Relaxed structures from a DFT study of Ni on Ga's site at the Ga core of the 30° Shockley partial in GaP (F-43m)

They can include metastable forms and reference structures, such as a clean host or a free molecule. Learned potentials proposed many of the starting structures, and made any amorphous part.

The defect in the dipole's cell (Ga287NiP288, charge +2, net moment 1 μB), relaxed in r2SCAN:
576
Lattice="20.6184 -18.908 0.9328 19.5518 18.908 -0.8187 0 0 15.4207" pbc="T T T"
P 12.014 9.038 -0.337
Ga 27.621 9.826 -0.277
P 16.533 5.895 -0.17
Ga 25.433 6.683 -0.182
P 18.737 9.034 -0.157
P 25.409 9.034 -0.196
Ga 14.256 9.823 -0.229
P 14.278 12.196 -0.217
Ga 16.599 3.539 -0.101
Ga 23.28 3.533 -0.069
P 23.222 5.889 -0.132
Ga 18.763 6.675 -0.136
Ga 20.964 9.816 -0.149
P 20.966 12.176 -0.124
Ga 16.523 12.971 -0.14
Ga 23.187 12.959 -0.148
P 16.581 15.337 -0.07
P 23.208 15.318 -0.081
P 21.07 2.742 -0.05
Ga 18.826 16.134 -0.036
P 12.474 -0.444 0.145
P 18.977 -0.399 0.076
Ga 14.631 0.395 0.061
Ga 21.192 0.386 0.066
Ga 19.107 -2.756 0.182
Ga 12.495 -2.809 0.279
Ga 25.825 -2.761 0.261
P 28.166 -6.683 0.403
Ga 10.316 -6.058 0.448
P 30.42 -3.468 0.419
Ga 30.403 -5.863 0.497
P 10.347 -3.744 0.455
P 8.071 -6.742 0.568
Ga 5.861 -2.793 0.683
Ga 32.688 -2.735 0.795
P 5.901 -0.416 0.816
Ga 3.753 0.422 0.916
P 39.607 -0.403 1.031
P 32.892 -0.37 1.147
Ga 37.4 0.404 1.069
P 4.057 2.769 1.147
Ga 6.329 3.536 1.217
P 6.384 5.898 1.32
Ga 33.189 3.632 1.413
P 33.206 5.97 1.464
Ga 8.639 6.65 1.505
P 9.211 -0.604 1.615
P 10.986 2.693 1.628
P 30.969 2.916 1.628
Ga 28.754 6.733 1.615
P 28.746 9.075 1.632
Ga 10.893 9.842 1.567
Ga 13.214 3.525 1.739
P 13.162 5.887 1.664
P 26.556 5.911 1.739
Ga 15.399 6.675 1.741
P 15.383 9.04 1.712
Ga 24.296 9.815 1.74
Ga 26.596 3.557 1.799
P 19.884 5.889 1.801
Ga 22.105 6.674 1.794
P 22.077 9.031 1.776
Ga 17.619 9.82 1.766
P 17.633 12.184 1.79
P 24.292 12.171 1.763
Ga 19.865 12.969 1.812
P 17.727 2.747 1.852
P 24.402 2.747 1.865
Ga 19.948 3.532 1.866
P 19.912 15.331 1.884
Ga 22.141 16.129 1.873
P 15.659 -0.4 2.042
P 22.325 -0.406 2.005
P 28.915 -0.401 2.007
Ga 11.305 0.37 1.997
Ga 17.871 0.392 2.005
Ga 24.526 0.392 1.988
Ga 30.967 0.637 1.992
P 18.005 -16.14 2.095
Ga 20.235 -15.342 2.072
P 20.237 -3.544 2.119
Ga 15.782 -2.757 2.138
Ga 22.458 -2.763 2.129
P 20.296 -12.982 2.155
Ga 15.874 -12.168 2.21
Ga 22.53 -12.199 2.172
P 15.871 -9.818 2.239
P 22.55 -9.836 2.204
Ga 18.094 -9.038 2.201
P 18.07 -6.682 2.189
P 24.779 -6.694 2.231
Ga 20.293 -5.902 2.179
P 13.576 -3.56 2.223
P 26.978 -3.543 2.226
Ga 24.787 -9.059 2.252
Ga 13.615 -5.917 2.262
Ga 27.015 -5.912 2.305
Ga 9.189 -2.891 2.306
Ga 29.213 -2.747 2.284
P 29.278 -9.875 2.4
Ga 11.419 -9.067 2.367
P 11.406 -6.721 2.396
P 31.531 -6.681 2.454
Ga 6.956 -5.963 2.509
Ga 33.783 -5.927 2.639
P 6.972 -3.611 2.558
Ga 7.207 0.387 2.627
P 33.836 -3.557 2.706
Ga 36.102 -2.782 2.801
P 2.72 -0.409 2.845
Ga 0.523 0.405 2.888
P 36.319 -0.417 2.993
Ga 34.149 0.405 3.043
P 7.497 2.704 3.133
P 34.26 2.775 3.297
Ga 32.101 6.737 3.413
Ga 9.779 3.437 3.481
P 9.773 5.827 3.464
P 29.864 6.022 3.542
P 12.014 9.034 3.519
Ga 29.857 3.706 3.553
Ga 12.012 6.653 3.567
Ga 14.256 9.816 3.63
Ga 27.63 9.837 3.578
P 14.278 12.187 3.645
P 14.352 2.74 3.71
P 27.713 2.773 3.728
P 16.527 5.89 3.687
P 23.228 5.893 3.723
Ga 18.759 6.673 3.72
Ga 25.439 6.69 3.671
P 18.737 9.035 3.698
P 25.415 9.044 3.659
Ga 20.966 9.82 3.706
P 20.975 12.183 3.731
Ga 16.521 12.964 3.72
Ga 23.201 12.971 3.707
P 21.077 2.745 3.806
Ga 16.588 3.529 3.758
Ga 23.285 3.537 3.785
P 16.575 15.329 3.796
P 23.251 15.335 3.772
Ga 18.816 16.127 3.825
P 19.013 -0.401 3.93
P 25.62 -0.409 3.949
Ga 14.48 0.39 3.939
Ga 21.217 0.39 3.924
Ga 27.794 0.41 3.91
P 21.33 -16.138 3.993
Ga 16.924 -15.332 4.042
Ga 23.572 -15.343 4.013
Ga 19.119 -2.758 4.039
P 12.235 -0.419 4.042
P 16.967 -12.973 4.121
P 23.64 -12.983 4.102
Ga 19.193 -12.187 4.092
P 19.203 -9.828 4.125
Ga 21.432 -9.048 4.128
P 21.414 -6.687 4.115
Ga 16.958 -5.902 4.119
Ga 23.645 -5.913 4.144
P 23.592 -3.551 4.079
P 16.906 -3.546 4.063
Ga 12.442 -2.771 4.138
Ga 25.819 -2.766 4.119
Ga 25.884 -12.208 4.171
P 25.914 -9.84 4.193
Ga 14.764 -9.042 4.179
P 14.741 -6.691 4.174
P 12.548 -9.835 4.262
Ga 28.158 -9.063 4.301
P 28.168 -6.681 4.256
Ga 10.26 -5.898 4.312
Ga 30.409 -5.869 4.349
P 10.222 -3.509 4.325
P 30.435 -3.472 4.268
P 8.062 -6.72 4.424
Ga 5.932 -2.793 4.533
Ga 32.717 -2.768 4.631
P 6.175 -0.426 4.629
Ga 3.928 0.394 4.741
P 39.579 -0.41 4.906
Ga 30.972 0.638 4.946
P 33.022 -0.411 4.956
Ga 37.393 0.408 4.954
P 4.085 2.756 4.994
Ga 6.346 3.525 5.058
Ga 33.208 3.637 5.246
P 6.393 5.892 5.164
P 33.213 5.974 5.319
P 30.995 2.903 5.427
Ga 8.643 6.65 5.353
Ga 10.893 9.842 5.421
P 10.944 2.669 5.508
P 13.15 5.871 5.524
Ga 28.75 6.745 5.491
P 28.745 9.083 5.496
Ga 13.194 3.502 5.605
Ga 26.593 3.561 5.645
P 26.555 5.915 5.596
Ga 15.391 6.665 5.599
Ga 22.105 6.674 5.648
P 15.38 9.032 5.57
P 22.076 9.03 5.631
Ga 17.617 9.815 5.622
Ga 24.295 9.812 5.596
P 17.634 12.179 5.647
P 24.287 12.165 5.624
P 17.731 2.748 5.704
P 24.401 2.748 5.724
Ga 19.95 3.533 5.719
P 19.885 5.89 5.655
Ga 19.867 12.968 5.666
P 19.917 15.331 5.735
Ga 22.147 16.134 5.717
P 15.678 -0.404 5.84
P 29.042 -0.363 5.819
Ga 17.882 0.393 5.83
Ga 20.235 -15.337 5.932
P 22.325 -0.405 5.878
Ga 24.526 0.393 5.866
P 18.005 -16.136 5.955
P 20.295 -12.978 6.012
Ga 22.528 -12.19 6.028
P 18.071 -6.68 6.05
Ga 20.295 -5.901 6.037
P 13.579 -3.564 6.045
P 20.238 -3.542 5.981
Ga 15.784 -2.761 5.978
Ga 22.46 -2.763 5.989
Ga 11.178 0.361 6.047
Ga 15.881 -12.165 6.064
P 15.874 -9.815 6.099
P 22.552 -9.829 6.059
Ga 24.789 -9.053 6.109
Ga 18.096 -9.036 6.059
P 24.786 -6.687 6.086
Ga 13.62 -5.92 6.102
P 26.994 -3.531 6.076
Ga 29.231 -2.723 6.123
Ga 11.42 -9.068 6.189
P 11.409 -6.724 6.188
Ga 27.023 -5.904 6.158
P 29.279 -9.875 6.253
P 31.53 -6.681 6.311
Ga 6.95 -5.974 6.378
Ga 9.157 -2.888 6.375
Ga 33.782 -5.929 6.499
P 6.949 -3.627 6.453
P 33.832 -3.557 6.57
P 2.75 -0.402 6.644
Ga 36.095 -2.778 6.664
Ga 0.547 0.405 6.711
Ga 7.078 0.404 6.681
P 36.277 -0.407 6.867
Ga 34.101 0.45 6.916
P 7.46 2.733 7.01
P 9.154 -0.597 7.06
P 34.251 2.799 7.153
P 9.765 5.841 7.322
Ga 32.1 6.749 7.267
Ga 9.756 3.457 7.35
Ga 29.874 3.632 7.384
P 29.882 5.972 7.392
Ga 12.009 6.657 7.423
P 12.014 9.037 7.374
Ga 27.621 9.826 7.44
P 16.533 5.896 7.542
Ga 25.433 6.684 7.529
P 25.409 9.035 7.515
Ga 14.256 9.819 7.486
P 14.279 12.191 7.504
P 14.375 2.74 7.563
P 27.713 2.784 7.58
Ga 16.598 3.539 7.61
Ga 23.28 3.535 7.642
P 23.222 5.89 7.579
Ga 18.762 6.676 7.575
P 18.737 9.035 7.555
Ga 20.964 9.816 7.562
P 20.965 12.176 7.588
Ga 16.523 12.968 7.575
Ga 23.187 12.959 7.564
P 23.208 15.318 7.631
Ga 27.886 0.442 7.728
P 21.071 2.743 7.662
P 16.581 15.334 7.651
Ga 18.827 16.133 7.679
P 21.338 -16.139 7.844
P 18.98 -0.398 7.791
P 25.695 -0.401 7.796
Ga 14.63 0.395 7.772
Ga 21.196 0.387 7.786
Ga 16.927 -15.328 7.902
Ga 23.581 -15.346 7.859
P 23.643 -12.985 7.95
Ga 19.195 -12.186 7.949
P 16.891 -3.54 7.92
P 23.607 -3.543 7.933
Ga 19.108 -2.754 7.894
P 12.473 -0.443 7.855
P 16.969 -12.971 7.977
Ga 25.889 -12.217 8.02
P 19.207 -9.827 7.981
P 25.916 -9.845 8.046
Ga 14.755 -9.037 8.035
Ga 21.436 -9.045 7.985
P 14.728 -6.683 8.032
P 21.421 -6.684 7.97
Ga 16.948 -5.898 7.975
Ga 23.652 -5.906 7.999
Ga 12.495 -2.808 7.989
Ga 25.837 -2.762 7.973
P 12.531 -9.811 8.117
P 28.166 -6.683 8.112
P 30.422 -3.471 8.123
Ga 28.158 -9.066 8.156
Ga 10.316 -6.057 8.159
Ga 30.405 -5.87 8.205
P 10.346 -3.744 8.166
P 8.071 -6.742 8.281
Ga 5.861 -2.793 8.395
Ga 32.696 -2.772 8.49
P 5.901 -0.416 8.529
Ga 3.753 0.422 8.631
P 32.955 -0.402 8.806
P 39.611 -0.404 8.755
Ga 37.408 0.407 8.806
P 4.057 2.769 8.86
Ga 6.329 3.536 8.928
P 6.383 5.899 9.031
Ga 33.215 3.64 9.118
P 33.212 5.976 9.172
Ga 8.638 6.651 9.216
P 9.211 -0.604 9.325
Ga 30.994 0.642 9.344
P 10.986 2.693 9.339
P 30.989 2.928 9.327
Ga 28.759 6.725 9.34
P 28.748 9.069 9.348
Ga 10.892 9.843 9.278
Ga 13.214 3.526 9.45
P 13.161 5.888 9.375
P 26.558 5.913 9.449
P 15.383 9.04 9.427
Ga 26.595 3.561 9.513
P 19.884 5.89 9.512
Ga 15.398 6.676 9.454
Ga 22.104 6.674 9.506
P 22.077 9.031 9.487
Ga 17.618 9.82 9.479
Ga 24.296 9.815 9.452
P 17.632 12.184 9.505
P 24.293 12.17 9.474
Ga 19.864 12.969 9.525
P 17.726 2.747 9.562
P 24.405 2.747 9.574
Ga 19.947 3.532 9.577
P 19.912 15.331 9.599
Ga 22.141 16.129 9.586
P 22.349 -0.402 9.718
P 28.988 -0.386 9.736
Ga 11.304 0.37 9.708
Ga 17.869 0.393 9.716
Ga 24.56 0.394 9.709
P 18.008 -16.137 9.812
Ga 20.239 -15.341 9.786
P 20.243 -3.54 9.829
Ga 15.782 -2.757 9.849
Ga 22.466 -2.76 9.841
P 15.657 -0.4 9.752
P 20.297 -12.981 9.868
Ga 15.881 -12.165 9.92
Ga 22.532 -12.197 9.883
P 15.874 -9.815 9.949
P 22.553 -9.833 9.915
Ga 18.097 -9.036 9.911
P 18.073 -6.68 9.9
P 24.785 -6.689 9.942
Ga 20.297 -5.899 9.889
P 13.576 -3.56 9.934
P 26.993 -3.534 9.937
Ga 24.789 -9.056 9.963
Ga 13.615 -5.918 9.973
Ga 27.021 -5.907 10.016
Ga 9.189 -2.891 10.017
Ga 29.237 -2.753 10.004
P 29.277 -9.875 10.111
Ga 11.42 -9.068 10.078
P 11.406 -6.722 10.107
P 31.527 -6.679 10.168
Ga 6.956 -5.962 10.221
P 6.973 -3.611 10.269
Ga 7.209 0.387 10.338
Ga 33.777 -5.921 10.355
P 33.821 -3.547 10.428
Ga 36.087 -2.778 10.515
P 2.718 -0.409 10.561
Ga 0.521 0.405 10.61
P 36.27 -0.408 10.71
Ga 34.089 0.428 10.803
P 7.498 2.705 10.844
P 34.253 2.791 11.017
Ga 32.103 6.73 11.127
Ga 9.779 3.438 11.192
P 9.774 5.828 11.175
P 12.013 9.036 11.23
Ga 29.871 3.651 11.313
P 29.877 5.982 11.254
Ga 12.012 6.655 11.278
Ga 14.254 9.823 11.342
Ga 27.632 9.834 11.29
P 14.352 2.74 11.42
P 27.707 2.782 11.438
P 16.527 5.889 11.397
P 23.228 5.893 11.433
Ga 18.758 6.673 11.431
Ga 25.44 6.689 11.384
P 18.738 9.034 11.409
P 25.416 9.043 11.369
Ga 20.966 9.819 11.417
P 14.273 12.196 11.36
P 20.976 12.182 11.442
Ga 16.517 12.971 11.432
Ga 23.201 12.97 11.417
P 21.078 2.744 11.514
Ga 16.588 3.529 11.469
Ga 23.286 3.536 11.496
P 16.565 15.336 11.509
P 23.252 15.334 11.483
Ga 18.808 16.13 11.536
P 19.015 -0.401 11.637
Ga 14.478 0.39 11.649
Ga 21.221 0.389 11.629
P 21.329 -16.138 11.708
Ga 23.572 -15.343 11.726
Ga 19.12 -2.758 11.747
P 25.683 -0.399 11.664
Ga 27.878 0.438 11.677
Ga 16.921 -15.329 11.758
P 16.966 -12.971 11.833
P 23.639 -12.983 11.813
Ga 19.193 -12.186 11.804
P 19.204 -9.826 11.836
Ga 21.434 -9.045 11.839
P 21.418 -6.684 11.825
Ga 16.958 -5.903 11.829
P 16.907 -3.547 11.773
P 23.603 -3.543 11.789
Ga 12.442 -2.772 11.849
Ga 25.833 -2.759 11.834
P 12.234 -0.419 11.752
Ga 25.883 -12.208 11.882
P 25.914 -9.84 11.904
Ga 14.763 -9.046 11.89
P 14.741 -6.694 11.884
Ga 23.65 -5.907 11.855
P 12.547 -9.841 11.971
Ga 28.157 -9.062 12.013
P 28.166 -6.681 11.969
Ga 10.261 -5.899 12.023
P 10.222 -3.51 12.035
P 30.428 -3.473 11.992
P 8.062 -6.722 12.136
Ga 30.404 -5.865 12.064
Ga 5.933 -2.792 12.243
Ga 32.694 -2.705 12.342
P 6.178 -0.425 12.339
Ga 3.931 0.394 12.452
P 39.554 -0.407 12.618
P 32.838 -0.333 12.652
Ga 37.356 0.406 12.674
Ni 30.858 0.631 12.701
P 4.087 2.756 12.704
Ga 6.346 3.526 12.768
P 6.393 5.893 12.875
Ga 33.163 3.622 12.97
P 33.202 5.964 13.035
Ga 8.643 6.652 13.064
Ga 10.893 9.846 13.132
P 10.944 2.669 13.219
P 30.987 2.787 13.16
P 13.15 5.871 13.234
Ga 28.759 6.728 13.201
P 28.747 9.071 13.202
Ga 13.194 3.502 13.315
P 26.556 5.913 13.306
Ga 15.391 6.666 13.308
P 15.38 9.033 13.279
P 22.076 9.029 13.341
Ga 17.617 9.816 13.332
Ga 24.295 9.811 13.306
P 24.287 12.165 13.334
P 17.731 2.747 13.413
P 24.4 2.746 13.432
Ga 19.95 3.532 13.428
Ga 26.592 3.56 13.367
P 19.885 5.889 13.365
Ga 22.105 6.673 13.358
P 17.634 12.18 13.354
Ga 19.866 12.968 13.375
P 19.917 15.331 13.442
Ga 22.146 16.134 13.425
P 15.677 -0.405 13.549
Ga 17.881 0.392 13.536
Ga 20.227 -15.338 13.644
P 22.328 -0.405 13.578
P 29.09 -0.338 13.603
Ga 24.533 0.39 13.566
P 17.996 -16.138 13.671
P 20.292 -12.979 13.724
Ga 22.526 -12.191 13.739
Ga 20.294 -5.902 13.747
P 20.238 -3.543 13.689
Ga 15.783 -2.762 13.688
Ga 22.46 -2.763 13.697
Ga 15.872 -12.173 13.777
P 15.87 -9.821 13.81
P 22.551 -9.83 13.77
Ga 24.788 -9.053 13.82
Ga 18.093 -9.039 13.769
P 18.069 -6.682 13.76
P 24.785 -6.686 13.798
Ga 13.619 -5.922 13.812
P 13.578 -3.566 13.755
P 26.994 -3.529 13.792
Ga 29.228 -2.701 13.848
Ga 11.178 0.362 13.757
Ga 11.42 -9.073 13.899
P 11.409 -6.728 13.898
Ga 27.023 -5.902 13.871
P 29.28 -9.874 13.963
P 31.527 -6.677 14.023
Ga 6.95 -5.973 14.087
Ga 9.158 -2.888 14.085
Ga 33.772 -5.904 14.207
P 6.949 -3.627 14.162
P 33.811 -3.525 14.28
P 2.748 -0.402 14.35
Ga 36.077 -2.762 14.374
Ga 0.543 0.405 14.414
Ga 7.08 0.405 14.39
P 36.203 -0.391 14.576
Ga 33.988 0.447 14.616
P 7.461 2.733 14.72
P 9.155 -0.597 14.771
P 34.229 2.795 14.87
P 9.766 5.841 15.032
Ga 32.09 6.743 14.98
Ga 9.756 3.458 15.06
Ga 29.886 3.597 15.087
P 29.88 5.95 15.102
Ga 12.009 6.658 15.133
P 14.375 2.739 15.273
P 27.709 2.774 15.293
Ga 27.854 0.425 15.44
P 25.662 -0.404 15.506
P 21.337 -16.14 15.552
Ga 16.905 -15.334 15.614
Ga 23.58 -15.346 15.568
P 16.89 -3.541 15.629
P 23.598 -3.548 15.643
P 16.962 -12.976 15.689
P 23.643 -12.985 15.66
Ga 19.189 -12.189 15.66
Ga 25.889 -12.217 15.73
P 19.203 -9.83 15.691
Ga 14.752 -9.041 15.746
Ga 21.432 -9.048 15.695
P 14.726 -6.686 15.742
P 21.417 -6.688 15.681
Ga 16.947 -5.9 15.685
Ga 23.648 -5.91 15.709
P 12.528 -9.816 15.828
P 25.915 -9.846 15.756
Ga 28.158 -9.066 15.866
